Simulation summary

Crystal & System & Method & Remark & Initial-state chemical shift of the Zn 1s binding energy from its mean in the defect-free film [eV] & Zn 1s binding energy shift in the initial-state approximation, relative to the same atom without the defect [eV] \\
\hline
InGaZnO₄ in the amorphous state & Zn atom (bonded to 3 O; 3.46 Å from the defect) at an O vacancy (charge +2; the missing O was bonded to 2 Ga and 1 Zn; nearest metals Ga at 2.3 Å, Zn at 2.4 Å, Ga at 2.4 Å, Ga at 3.1 Å and In at 3.5 Å) & r2SCAN & not checked against measurements; a learned potential made the glass; without the cell's charged background, about 0.2 eV higher per unit of positive charge; with the core hole its sign may differ & 0.96 & 0.16 \\